Calculated properties

Crystal, Space group, Case, Method, Remark, Result
extra O atom at an interstitial site near the amorphous Al₂O₃/amorphous In₃GaZn₂O₈ interface, -, "6.2 Å into amorphous In₃GaZn₂O₈ from interface 2, bonded to 1 In + 2 O at charge +2 and to 2 In + 1 Zn at charge -2", r2SCAN, one site in one model; the glass itself may hold the carrier; not converged with the cell's size; the same calculation in HSE06 missed its lab check, thermodynamic charge-state transition energy (+2/0) measured from the valence band top of amorphous In₃GaZn₂O₈ 0.13 eV
clean anatase TiO₂(101) surface, -, "S atom (bonded to H and C, and to Ti of the surface) of intact adsorbed EtSH, adsorbed at a surface density of 0.86 × 10¹⁴ per cm²", PBEsol ΔSCF on r2SCAN+rVV10 geometries, "its lab check passed, but had no case like this", "S 2p3/2 core-level binding energy (CLBE, from the surface's pre-adsorption vacuum level, aligned to one measured peak) 168.93 eV"
"WO₃(001) (monoclinic, clean surface)", -, "band of the Mo-O stretch of O bonded to Mo (one mode per cell) at the reacting site after the step MoO2Cl2 → MoO2Cl* + Cl*, lateral cell size 1.1 nm²", r2SCAN+rVV10, such values missed their lab check in r2SCAN+rVV10; the product may have lower forms, ω_harm 1034 cm⁻¹
fluorinated m-HfO₂(1̄11) with 18.3 F/nm², -, "reaction Hf(acac)3* + F* + Hacac(g) → Hf(acac)4* + HF(g) at a top Hf atom (originally bonded to 6 F; already out on the surface, 6.3 Å from its lattice site), rebuilt surface structure, A_cell = 1.31 nm²", HSE06-D3(BJ)//r2SCAN+rVV10, "not checked against measurements; a state may be metastable; crowded by its periodic images; the surface has many rebuilt forms, and lower ones may exist; the surface is metastable, as it has a lower form", reaction energy for uptake of the ligand 0.71 eV
oxygen vacancy with an added fluorine atom near the interface of SiO₂ deposited on the polar faces of GaN, -, 1.4 Å from the N-face GaN (0001̄) interface (interface 2) into the amorphous SiO₂, HSE06, one site in one model; shallow levels aren't counted, charge state with the lowest formation energy at every Fermi level in the GaN gap 1 e
"HfN (100) surface, bare before adsorption, with 4.9 × 10¹⁴ F atoms/cm² adsorbed", -, lateral cell area of 0.81 nm², r2SCAN+rVV10, from a provisional projection; r2SCAN+rVV10's magnetism here may be an artefact, "baseline mean ICOHP per surviving Hf–N back bond, prior to modification, surface Hf that goes on to bond 1 added F -4.08 eV; final-state average ICOHP of the unbroken back bonds to N of surface Hf atoms having 1 added F neighbours -3.60 eV"
PtAl₂, "Fm3̄m, cubic", "fluorite structure, [111] tension at a constant hydrostatic pressure of 4 GPa, other stress components relaxed, stress and strain relative to the hydrostatic state", PBEsol, not checked against measurements; in r2SCAN an instability sets in before the peak, "ideal tensile strength (ITS, first local maximum in true stress) 20.4 GPa; engineering tensile strain at peak stress 32.5 %"
Pd₂Si, "P6̄2m, hexagonal", "Mo diffusion by exchange with a vacancy, substitutional on the Pd site, paired with V_Pd", r2SCAN, not checked against measurements; activation energies built on it missed their lab check, "diffusion barrier along [001] 1.50 eV; upper bound on the 3D migration barrier 1.57 eV; maximum saddle-point energy of the dopant-moving jumps, with the lowest dopant–vacancy pair as zero 1.41 eV"